First-principles data

formula, space group, functional, electronic density of states at the Fermi level N(EF) [per eV per atom]
Sr3Pd2Pt2Ga4, P-3m1, DFT-r2SCAN, 0.51
Mg5Zn3In3, P1, DFT-r2SCAN, 0.34
CaIr2Si, I41/amd, DFT-r2SCAN, 0.36
Ni5CuAl2, I4/mmm, DFT-r2SCAN, 0.49